Calculated properties

When SrRh2Ga2B (P4/mmm) is calculated with r²SCAN, the electronic DOS at the Fermi energy is 0.51 per eV per atom.
We ran r²SCAN on PuRh3B2 (P6/mmm, no. 191) and found that its electronic DOS at the Fermi energy is 0.43 per eV per atom.
We ran r²SCAN on CaPd2Pt3 (P6/mmm, no. 191) and found that its elastic stiffness constant C11 is 262 GPa, its elastic stiffness constant C12 is 115 GPa, its elastic stiffness constant C13 is 106 GPa, its elastic stiffness constant C33 is 316 GPa and its elastic stiffness constant C44 is 63.0 GPa.
We ran r2SCAN+rVV10 on C2H12Br4HgN2O (P21/m, no. 11) and found that its average volume of nitrogen atoms by Bader partitioning is 12.3 Å^3, its average volume of hydrogen atoms by Bader partitioning is 3.8 Å^3, its average volume of mercury atoms by Bader partitioning is 24.1 Å^3, its average volume of carbon atoms by Bader partitioning is 8.0 Å^3, its average volume of oxygen atoms by Bader partitioning is 18.9 Å^3 and its average volume of bromine atoms by Bader partitioning is 37.2 Å^3.
We ran r2SCAN+U+rVV10 on KCu2MoCl8 (P-1, no. 2) and found that its conduction-band density-of-states effective mass is 4.3 m₀, its electron effective density of states (Nc) at 300 K is 2.3e+20 cm⁻³, its spacing of the two lowest conduction bands in the spin channel of the CBM is 0.06 eV, its ΔE from CBM to opposite-spin CBM is 1.59 eV, its hole eff. mass is 7.8 m₀ and its density of states effective mass of holes is 5.3 m₀.
We ran r²SCAN on Sc4Co7Ge6 (Im-3m, no. 229) and found that its Ge 4p PDOS per atom integrated over occupied states is 3.1 and its Ge 4p-band center vs. EF (occupied states) is -3.36 eV.
When CaYB12 (Fm-3m, no. 225) is calculated with r²SCAN, the unscreened free-carrier plasma energy ħω_p is 4.10 eV, the lowest-energy plasmon is 1.55 eV, the interband transition threshold is 0.38 eV, the width of the transparency window above the plasmon is 0.73 eV, the total solar absorptance of an opaque surface is 59 % and the T_lum (film thickness 10 nm) is 79 %.
When Ti3Nb2B6 (Cmmm) is calculated with r²SCAN, the Drude plasma energy ħΩ_p is 4.13 eV, the vF,rms is 4.71 ×10⁵ m/s, the λ × ρ0 is 14.6 ×10⁻¹⁶ Ω m², the ħω_p,min is 2.97 eV, the largest principal plasma frequency is 5.31 eV and the product of resistivity and electron mean free path along the most favourable axis is 8.87 ×10⁻¹⁶ Ω m².
When Pt3P2 (C2/c) is calculated with r²SCAN, the partial DOS of Pt 5d states at EF per eV and Pt atom is 0.20 and the partial DOS of P 3p states at EF per eV and P atom is 0.21.
We ran r2SCAN+rVV10 on Rb4As2Se5 (Cm, no. 8) and found that its average Rb Bader charge is 0.81 e, its average As Bader charge is 0.46 e and its average Se Bader charge is -0.83 e.
We ran r²SCAN on SrNiRh2Ga4 (R-3m, no. 166) and found that its elastic stiffness constant C11 is 189 GPa, its elastic stiffness constant C12 is 87.9 GPa, its elastic stiffness constant C13 is 48.6 GPa, its elastic stiffness constant C33 is 115 GPa, its elastic stiffness constant C44 is 40.6 GPa and its elastic stiffness constant C14 is -24.6 GPa.
We ran r²SCAN on MgTi4S8 (C2/m) and found that its average Mg Bader charge is 1.71 e, its average Ti Bader charge is 1.80 e and its average S Bader charge is -1.11 e.
We ran r²SCAN on YNi3Al2 (P6/mmm, no. 191) and found that its bulk resistivity times mean free path along the axis where the product is largest is 45.3 ×10⁻¹⁶ Ω m².
When EuMg3SiN4 (I41/a) is calculated with r²SCAN, the energy above the ground-state hull is 0.0 meV per atom, the cohesive energy per atom is 4.64 eV per atom and the crystal density is 4.59 g/cm³.
We ran r²SCAN on Ta2Nb6Mo (P-1, no. 2) and found that its modulus of the molybdenum nuclear quadrupole coupling e²Qq/h is 1.26 MHz and its Mo NQR frequency ν_NQR (highest line) is 0.347 MHz.
We ran r²SCAN on Fr3Sr2F7 (I4/mmm, no. 139) and found that its mh (∥ ab) is 5.9 m₀ and its m*h,∥c is 24 m₀.